At the r²SCAN level, rhombohedral V2InC [R-3m, No. 166] shows a magnetic moment of 0.00 μB per atom.

At the r²SCAN level, Zr6AgAs2 [P-62m] shows a resistivity times mean free path along worst axis of 35.5 ×10⁻¹⁶ Ω m².

According to r2SCAN+rVV10, triclinic C19H14NP [P-1, No. 2] has an elastic constant (C45) of 0.6 GPa, an elastic constant (C46) of 0.4 GPa and an elastic constant (C56) of 2.5 GPa.

At the r²SCAN level, DyH3 [P-3c1] shows a volume of 9.5 Å³ per atom.

At the r2SCAN+rVV10 level, monoclinic InSe2 [C2/m, No. 12] shows an electron effective mass of 0.19 electron masses.

According to r²SCAN, LaAu2Zn3 [P6/mmm] has a field gradient Vzz (La) of 10.4 ×10²¹ V/m², a field gradient's asymmetry (La) of 0.00, a quadrupole coupling size (La) of 51.7 MHz, a highest NQR line (La) of 11.1 MHz, a field gradient Vzz (Zn) of -3.62 ×10²¹ V/m² and a field gradient's asymmetry (Zn) of 0.64.

At the r²SCAN level, Y2PdAu3Al4 [P-4m2] shows a nearest neighbours (Au–Al) of 2.48 Å, a nearest neighbours (Pd–Al) of 2.52 Å and a nearest neighbours (Y–Au) of 3.25 Å.

At the r2SCAN+rVV10 level, hexagonal Y3P2Te [P6_3/mmc, No. 194] shows an electrons per atom (filled shells, Y 4d) of 2.0, an electrons per atom (filled shells, P 3p) of 4.0, a band centre from the Fermi level (filled shells, P 3p) of -3.12 eV, an electrons per atom (filled shells, Te 5s) of 1.6, a band centre from the Fermi level (filled shells, Te 5s) of -12.18 eV and an electrons per atom (filled shells, Te 5p) of 4.6.